Calculated properties

CuGeAsSe (space group Pca21) was studied in r²SCAN, where its ΔE_f equals -0.2 eV/atom.

Within r2SCAN+D4, the (021) surface of P (phosphorus) (space group C2/m) is found to have a surface energy γ of 0.1 J/m^2.

Within the RPA on formation and cohesion (on r2SCAN's orbitals), MgIrF6 (space group R-3) is found to have an E_coh (RPA) of 3.93 eV/atom and an energy of formation from the elements within the RPA of -2.31 eV/atom.

The (112) surface of Mg15HgIn4 (space group P4/mmm) was studied in r²SCAN, where its surface energy γ equals 0.7 J/m^2.